gallium mononitride (GaN), Ga-on-N antisite defect, charge +3, spin 1/2, about Cs symmetry, nucleus: Ga with 3 N at 1.88 to 1.93 Å and 1 Ga at 2.38 Å, 2.38 Å from the atom with the most spin by hybrid DFT (HSE06) (remark: this charge is never the stable one) => ⁶⁹Ga quadrupolar coupling constant CQ 53.4 MHz, EFG asymmetry (Vxx − Vyy)/Vzz 0.26, spin-up minus spin-down electron count in the atom's Voronoi cell 0.111 electrons, spin-up minus spin-down s occupation in the atom's PAW sphere 0.007 electrons, site-projected net spin of p character (PAW sphere) 0.060 electrons, d-orbital spin population in the atom's PAW sphere 0.018 electrons
β-gallium sesquioxide, F-vacancy pair (F_O–V_Ga), charge -1, spin 1/2, on the Ga site with 4 O at a mean 1.84 Å and the O site with 3 Ga at a mean 1.91 Å, about Cs symmetry, nucleus: Ga with 4 O at 1.83 to 1.87 Å, 3.23 Å from the atom with the most spin, mean of 2 alike by DD-PBE0 on HSE06 geometries => ⁶⁹Ga quadrupolar coupling constant CQ 15.7 MHz, spin-up minus spin-down electron count in the atom's Voronoi cell -0.001 electrons
indium gallium zinc oxide (InGaZnO4) (space group P2/m, no. 10), In vacancy, Ga and Zn ordered in rows, charge -2, spin 1/2, on the In site with 6 O at a mean 2.19 Å, about Cs symmetry, nucleus: Ga with 5 O at 1.87 to 2.19 Å, 3.7 Å from the atom with the most spin, mean of 2 alike by DD-PBE0 on HSE06 geometries => ⁶⁹Ga quadrupolar coupling constant CQ 10.5 MHz, spin-up minus spin-down electron count in the atom's Voronoi cell -0.001 electrons